Simulation summary

When a Zn atom (bonded to 3 O; to 4 O without the defect; 2.60 Å from the defect) at an O vacancy holding one H (charge +1; as H on metal; the missing O was bonded to 2 Ga and 2 Zn; nearest metals Ga at 1.8 Å, Ga at 1.9 Å, Zn at 2.6 Å, Zn at 3.3 Å and Zn at 3.6 Å) in amorphous InGaZnO4 of low density (5.24 g/cm³) is calculated with r2SCAN meta-GGA (remark: such values missed their lab check; a learned potential made the glass), the zinc-67 quadrupolar coupling C_Q is 55.5 MHz and the electric-field-gradient (EFG) asymmetry η is 0.37.